DFT results

Calculations on Cu2CdHfSe2Te2 in Fmm2 (on the lattice of Cu2CdTiSe2Te2) with hybrid DFT (HSE06) yield a calculated Eg (direct) of 1.704 eV. With DFT-PBEsol, we obtain for PdVS2 in #187 a formation energy from the elements of -0.82 eV/atom. With Stillinger-Weber (force field), we obtain for Hg4CdS2Se3 in #44 a Voigt–Reuss–Hill shear modulus of 23.13 GPa, a VRH Young's modulus of 61.25 GPa, a νH of 0.324, a longitudinal sound speed in the polycrystalline material of 3.435 km/s, a shear sound speed (polycrystalline) of 1.752 km/s and a θD^el of 195.3 K. Calculations on a two-dimensional crystal of Mo2WS6 (biaxially strained in plane by +3%) with HISS yield an ionization energy of 6.40 eV. Calculations on CH6F6N3As in #166 (under 1.5 GPa) with HSE06+D3(BJ) yield a calculated bandgap energy of 5.35 eV. Calculations on Na2ScTiO4 in P2/m (+0.8% biaxial strain in the (001) plane) with MACE-MPA-0 (machine-learned potential) yield a strain energy per atom of 1.111 meV/atom and an average in-plane stress (tensile positive) of 1.905 GPa. With hybrid DFT (HSE06), we obtain for ordered Mg0.5Cd0.5S in #156 a calculated Eg (direct) of 3.017 eV and a mh* (harmonic average over directions) of 0.576 m0. Calculations on TaCa2O4 in #139 with DFT (LDA) yield a volume of 13.0 Å3/atom. With DFT-PBEsol, we obtain for Ba2Mg3Sb2O2 in I4/mmm a formation energy from the elements of -1.59 eV/atom. Calculations on CuNb6AsP in #174 (+1.2% (0001) biaxial strain) with hybrid DFT (HSE06) yield a calculated bandgap energy of 0.00 eV. With hybrid DFT (HSE06), we obtain for InAg6Ni2 in #71 a calculated bandgap energy of 0.00 eV. Calculations on Al2B6N5P3 in #156 (+1% strain applied along the [1-100] axis) with hybrid DFT (HSE06) yield a calculated bandgap energy of 0.98 eV.